Calculated properties

Compound & Space group & Theory & Result \\
\hline
orthorhombic P$_{3}$PrSi & No. 33 & r²SCAN & stiffness matrix element C$_{11}$ 119 GPa; stiffness matrix element C$_{12}$ 42.9 GPa; stiffness matrix element C$_{13}$ 13.9 GPa; stiffness matrix element C$_{22}$ 141 GPa; stiffness matrix element C$_{23}$ 33.0 GPa; stiffness matrix element C$_{33}$ 167 GPa \\
cubic As$_{2}$Ca$_{4}$Te & No. 227 & r2SCAN+rVV10 & number of 5p electrons per tellurium atom in filled states 5.4; band center ε_5p − E$_{VBM}$ of occupied Te states -1.52 eV \\
EuU4N5 & R-3m & r²SCAN & E$_{f}$ -1.50 eV atom⁻¹ \\
orthorhombic GaLa$_{2}$NiSi$_{2}$ & No. 44 & r²SCAN & E$_{f}$ -0.79 eV atom⁻¹ \\
orthorhombic AlGe$_{3}$Y$_{4}$ & No. 25 & r²SCAN & ε$_{2}$^inter(0.5 eV) 28; ε$_{2}$^inter(0.75 eV) 22; ε$_{2}$^inter(1 eV) 21; ε$_{2}$^inter(1.25 eV) 14; ε$_{2}$^inter(1.5 eV) 11; ε$_{2}$^inter(2 eV) 12 \\
cubic O$_{3}$Pu & No. 221 & r²SCAN & local magnetic moment on Pu 2.26 μ_B; local magnetic moment on O -0.24 μ_B \\
K3Bi2ScSe6 & C2/m & r2SCAN+rVV10 & absolute value of eQV_zz/h at the scandium nucleus 2.34 MHz; highest ν$_{NQR}$(Sc) 0.495 MHz \\
rhombohedral AgBr$_{6}$IrK$_{2}$ & No. 148 & r2SCAN+rVV10 & E$_{f}$ -1.00 eV atom⁻¹ \\
tetragonal Ga$_{9}$In$_{2}$Sn & No. 123 & r²SCAN & crystal density 6.66 g cm⁻³ \\
Han purple (BaCuO$_{6}$Si$_{2}$) & No. 139 & r²SCAN & stiffness matrix element C$_{11}$ 235 GPa; stiffness matrix element C$_{12}$ 83.1 GPa; stiffness matrix element C$_{13}$ 35.6 GPa; stiffness matrix element C$_{33}$ 92.3 GPa; stiffness matrix element C$_{44}$ 11.0 GPa; stiffness matrix element C$_{66}$ 51.5 GPa \\
tetragonal Ca$_{2}$Cu$_{3}$PtSn$_{4}$ & No. 115 & r²SCAN & average Bader charge of Ca 1.44 e; average Bader charge of Pt -1.28 e; average Bader charge of Cu -0.41 e; average Bader charge of Sn -0.09 e \\
Li4ScUO6 & C2 & r2SCAN+U & minimum Li–O interatomic distance 2.09 Å; minimum Sc–O interatomic distance 2.10 Å; minimum U–O interatomic distance 2.11 Å \\
orthorhombic GeMoTi & No. 59 & r²SCAN & DOS at E$_{F}$ 0.57 per eV per atom \\
triclinic C$_{8}$H$_{20}$N$_{14}$Ni & No. 2 & r2SCAN+rVV10 & density-of-states mass of conduction electrons 3.6 m_e; effective density of states at the conduction band edge at 300 K 1.7e+20 cm⁻³; ΔE to next CB (same spin) 2.06 eV; spin splitting between the conduction band edges 0.01 eV; effective mass of a hole (m*$_{h}$) 5.2 m_e; hole density-of-states effective mass 5.4 m_e \\
monoclinic Br$_{8}$MnPbSr$_{2}$ & No. 10 & r2SCAN+U+rVV10 & splitting between the top valence band and the next same-spin band 0.15 eV \\
rhombohedral As$_{3}$PTe$_{3}$Y$_{8}$ & No. 166 & r2SCAN+rVV10 & product of resistivity and electron mean free path along the least favourable axis 50.7 ×10⁻¹⁶ Ω m² \\
InRhPuO6 & P-31c & r²SCAN & average volume per atom 12.4 Å3/atom \\
hexagonal CrN$_{2}$ & No. 187 & r²SCAN & m$_{h}$ (∥ ab) 0.78 m_e; effective hole mass along the crystallographic c axis 0.49 m_e \\
trigonal FGaS & No. 156 & r2SCAN+rVV10 & energy spacing of the two uppermost valence bands 0.00 eV \\
2H-VS2 & P63/mmc & r2SCAN+rVV10 & average electron effective mass 2.20 m_e \\
orthorhombic GaRhRuY$_{2}$ & No. 44 & r²SCAN & ε$_{2}$^inter(3 eV) 18; ε$_{2}$^inter(5 eV) 6.7 \\
monoclinic C$_{18}$H$_{18}$O$_{5}$ & No. 5 & r2SCAN+rVV10 & computed E$_{g}$ (direct) 3.23 eV \\
monoclinic Ac$_{2}$IrO$_{6}$ & No. 14 & r2SCAN shifted to the HSE06 gap & principal index of refraction at λ = 589 nm with vibration direction 26° from c 2.64; refractive index at 589 nm for light polarized along b 2.84; refractive index at 589 nm for light polarized at 59° to a 3.08 \\
orthorhombic Ca$_{5}$InPd$_{6}$ & No. 71 & r²SCAN & ε$_{2}$^inter(0.5 eV) 109; ε$_{2}$^inter(0.75 eV) 68; ε$_{2}$^inter(1 eV) 32; ε$_{2}$^inter(1.25 eV) 19; ε$_{2}$^inter(1.5 eV) 11; ε$_{2}$^inter(2 eV) 6.7 \\